{"compound": "adsorbate-free Si(100) with tilted dimers in a p(2×2) arrangement", "system": "band of the Si-O stretch of O bonded to Mo and Si (one mode per cell) at the reacting site after the step MoO2Cl2 → MoO2Cl* + Cl*, cell covering 1.2 square nanometres", "method": "r²SCAN+rVV10", "remark": "the product may have lower forms", "d_avg of the bonds involved in the stretching mode [angstrom]": 1.676, "longitudinal interatomic force constant (Cartesian IFC) of the bond [eV/Å²]": 18.5}
{"compound": "(101) surface of α-cristobalite SiO2 with 4.9 Q³ silanols/nm²", "system": "band of the Si-O stretch of OH bonded to Hf and Si (one mode per cell) at the reacting site after the step O-H* + HfBr4 → O-HfBr3* + HBr, cell covering 1.6 square nanometres", "method": "rev-vdW-DF2", "remark": "the product may have lower forms", "d_avg of the bonds involved in the stretching mode [angstrom]": 1.689}
{"compound": "amorphous InGaZnO4 with 6.9 OH/nm²", "system": "band of the Si-N stretch of NH bonded to C and Si (mixed with the rock of SiH2 bonded to N and O; one mode per cell) at the reacting site before the step O-H* + O-SiH2(NHtBu)* → (O)2SiH2* + tBuNH2 (earlier: SiH2(NHtBu)2 binds at O-H and loses NHtBu as tBuNH2), cell covering 1.2 square nanometres", "method": "PBEsol", "remark": "one small patch, and a learned potential made the glass", "d_avg of the bonds involved in the stretching mode [angstrom]": 1.761}